First-principles data

Within r2SCAN+rVV10, CoTaNbSe₆ in Cm, no. 8 (remark: doubtful: the cell and its end members may not have kept one structure) is found to have an energy of mixing from CoTa2Se6 and CoNb2Se6 in the C2/m structure of -0.181 meV/atom.
Within PBEsol, Mo substituting for Hf (Mo(Hf)) in Hf₂Co₃NiSi₄ in P4̄m2, no. 115 (1-in-8 replacement) (remark: doubtful) is found to have a net spin moment of the cell of 2.321 μB.
Within r²SCAN, Ni₇B₃ in P6₃mc, no. 186 is found to have a density of states within about 0.4 eV of the Fermi level of 0.563 states/eV per atom.
A (010) slab of Co₅NiGa₆ in Cmmm, no. 65 (d_slab = 6.0 Å) was studied in r²SCAN (remark: doubtful: it includes the strain energy of another functional's geometry), where its surface energy equals 1.59 J/m2.
Within r2SCAN+D3(BJ)-ATM, a (110) slab of Y₈RuCu₂ in C2/m, no. 12 (d_slab = 9.6 Å) is found to have a density of states within about 0.2 eV of the Fermi level of 1.115 states/eV per atom.
A (110) slab of Pd₄AuSn in C2/m, no. 12 (d_slab = 14.2 Å) was studied in HISS, where its density of states within about 0.2 eV of the Fermi level equals 0.286 states/eV per atom.
Within LDA, a (112̄0) slab of HgZn₂Te₃ in P3m1, no. 156 (d_slab = 8.8 Å) is found to have a calculated band gap of 1.42 eV.
Mg₂Sc₂Co in I4/mmm, no. 139 was studied in r²SCAN, where its density of states within about 0.2 eV of the Fermi level equals 0.328 states/eV per atom, its spin polarisation near the Fermi level equals 35.96 % and its largest spin moment on one atom equals 1.472 μB.